Calculated properties

With transition-state theory on rev-vdW-DF2//r2SCAN+rVV10, we obtain for the etch step (*O)2SiF2 + HF(g) + HF(g) → (*O)SiF3 + *OH + HF(g) (HF breaking the Si-O back bond, with a second HF as the proton's relay; once the site has reacted with 1 HF) on α-quartz SiO2(10-10) with a vicinal silanol density of 7.6 nm⁻² (in-plane cell area of 1.31 nm²) (remark: r2SCAN+rVV10 missed its lab check on barriers; a higher saddle may lie on the way) a log10 of the rate constant in s⁻¹ for reaction from the adsorbed state at 25 °C of -17.5, a log10 of the rate constant in s⁻¹ for reaction from the adsorbed state at 250 °C of -5.4 and a log10 of the rate constant in s⁻¹ for reaction from the adsorbed state at 600 °C of 1.0.